First-principles data

amorphous InGaZnO4 cooled from the melt at 3 K/ps, Zn atom (bonded to 4 O; 3.15 Å from the defect) at interstitial H (charge -1; as a hydroxyl; nearest metals Ga at 2.4 Å, Zn at 2.5 Å, Zn at 2.6 Å, In at 2.7 Å and In at 2.8 Å) / HSE06 on r²SCAN geometries (remark: such values missed their lab check; a learned potential made the glass; metals trap two of the electrons, and in HSE06 such forms are almost never as stable as charge +1; includes a lasting rearrangement of the glass) / nuclear quadrupole coupling constant C_Q of ⁶⁷Zn -22.2 MHz
a-InGaZnO (In:Ga:Zn = 1:3:2), Zn atom (neighbours O at 1.97, 2.04, 2.08 and 2.16 Å; nearest metal Ga at 3.15 Å; 3.43 Å from the defect) at interstitial H (charge +1; as a hydroxyl; nearest metals Ga at 2.4 Å, In at 2.7 Å, In at 2.7 Å, Ga at 3.0 Å and Zn at 3.3 Å) / r²SCAN (remark: such values missed their lab check; a learned potential made the glass) / nuclear quadrupole coupling constant C_Q of ⁶⁷Zn 34.3 MHz / EFG asymmetry parameter η 0.40
amorphous In-Ga-Zn oxide (In:Ga:Zn = 1:3:6), Zn atom (bonded to 4 O; 3.32 Å from the defect) at an O vacancy (charge +2; the missing O was bonded to 2 In, 1 Ga and 1 Zn; nearest metals In at 2.0 Å, Zn at 2.2 Å, Ga at 2.3 Å, In at 2.7 Å and Zn at 3.3 Å) / HSE06 on r²SCAN geometries (remark: such values missed their lab check; a learned potential made the glass; includes a lasting rearrangement of the glass) / nuclear quadrupole coupling constant C_Q of ⁶⁷Zn 23.7 MHz